Calculated properties

When a Zn atom (bonded to 4 O at 1.94 to 2.03 Å) (the higher in coupling of 2 such) in amorphous Ga-Zn oxide (Ga:Zn = 1:5) (defect-free, quenched sample 5) is calculated with HSE06 on r2SCAN geometries (remark: such values missed their lab check; a learned potential made the glass), the ⁶⁷Zn C_Q is 24.2 MHz.